First-principles data

KTlBr2 [P4/mmm] was studied in DFT-r2SCAN, where its incompressibility equals 18 GPa.

Within EAM (force field), tetragonal FePtPdNi5 [No. 123] is found to have an incompressibility of 166 GPa.

LaGd2In3 [P4/mmm] was studied in DFT-r2SCAN, where its incompressibility equals 53 GPa.

tetragonal Zr2AuAg [No. 99] was studied in DFT-PBEsol, where its incompressibility equals 133 GPa.